DFT results

formula, symmetry, expt., functional, energy of formation [eV/atom]
CaPd2Br6, "P-31c, No. 163", -, r²SCAN, -0.94
GdCo2Cu3, "P6/mmm, No. 191", -, r²SCAN, 0.02
MnF4, I4/mmm, MnF4 (phase not stated): formation enthalpy -2.297 eV/atom (298 K), r²SCAN, -2.46
low-temperature orthorhombic sodium cyanide, "Pmmn, No. 59", NaCN (Fm-3m): formation enthalpy -87.5 kJ/mol (298 K), GGA-PBE, -0.18